{"compound": "FePbIn2Cl6", "space_group": "R-3", "method": "GGA-PBEsol", "E_f [eV/atom]": -0.84}
{"compound": "C12H24N2Se2", "space_group": "P-1", "method": "SevenNet-l3i5+D3(BJ) (machine-learned potential)", "E_f [eV/atom]": -0.15}
{"compound": "IrY4Se3", "space_group": "Cmmm", "method": "SevenNet-0 (machine-learned potential)", "E_f [eV/atom]": -1.59}
{"compound": "ordered PbCdS1.5Se0.5", "space_group": "P4/mmm", "method": "HSE06", "remark": "doubtful: it includes the strain energy of another functional's geometry", "E_f [eV/atom]": -0.49}